Calculated properties

According to r²SCAN, LiZn(SO4)F [Pnma] has a bulk over shear modulus of 2.71, a longitudinal sound speed of 5.90 km/s, a transverse sound speed of 2.93 km/s, a mean sound speed of 3.29 km/s, a Debye temperature of 443 K and a minimum lattice thermal conductivity of 1.3 W/(m K).
According to r2SCAN+rVV10, ZnBaS₂ [#62] has a bulk over shear modulus of 2.28, a longitudinal sound speed of 4.21 km/s, a transverse sound speed of 2.21 km/s, a mean sound speed of 2.47 km/s, a Debye temperature of 250 K and a minimum lattice thermal conductivity of 0.55 W/(m K).
At the r2SCAN+U level, AlInMnF₆ [#149] shows a bulk over shear modulus of 3.42, a longitudinal sound speed of 3.97 km/s, a transverse sound speed of 1.82 km/s, a mean sound speed of 2.05 km/s, a Debye temperature of 242 K and a minimum lattice thermal conductivity of 0.67 W/(m K).
According to r²SCAN, Al₃RhZr₂ [#166] (remark: metallic, and in good metals electrons carry most of the heat) has a bulk over shear modulus of 1.59, a longitudinal sound speed of 6.66 km/s, a transverse sound speed of 3.90 km/s, a mean sound speed of 4.32 km/s, a Debye temperature of 500 K and a minimum lattice thermal conductivity of 1.2 W/(m K).
At the r2SCAN+rVV10 level, TlNdSe2 [R-3m] shows a bulk over shear modulus of 1.76, a longitudinal sound speed of 3.31 km/s, a transverse sound speed of 1.88 km/s, a mean sound speed of 2.09 km/s, a Debye temperature of 200 K and a minimum lattice thermal conductivity of 0.40 W/(m K).
At the r²SCAN level, Ta6AlSi [Pm-3] (remark: metallic, and in good metals electrons carry most of the heat) shows a bulk over shear modulus of 3.06, a longitudinal sound speed of 4.48 km/s, a transverse sound speed of 2.14 km/s, a mean sound speed of 2.40 km/s, a Debye temperature of 278 K and a minimum lattice thermal conductivity of 0.74 W/(m K).
At the r²SCAN level, Mg3BN3 [P63/mmc] shows a bulk over shear modulus of 2.61, a longitudinal sound speed of 8.23 km/s, a transverse sound speed of 4.15 km/s, a mean sound speed of 4.65 km/s, a Debye temperature of 598 K and a minimum lattice thermal conductivity of 1.7 W/(m K).
At the r²SCAN level, Al₇Pd₁₆Y₆ [#225] (remark: metallic, and in good metals electrons carry most of the heat) shows a bulk over shear modulus of 2.48, a longitudinal sound speed of 4.85 km/s, a transverse sound speed of 2.48 km/s, a mean sound speed of 2.78 km/s, a Debye temperature of 320 K and a minimum lattice thermal conductivity of 0.82 W/(m K).